Calculated properties

With r²SCAN, we obtain for GaP (F-43m) with Si on 1.56% of the Ga sites (3.9×10²⁰ cm⁻³) (periodic array of neutral dopants, at the undoped r2SCAN lattice, no spin-orbit coupling) (remark: the same calculation in HSE06 missed its lab check) a theoretical ΔE_g (undoped host, same electron density, jellium background) of -0.004 eV.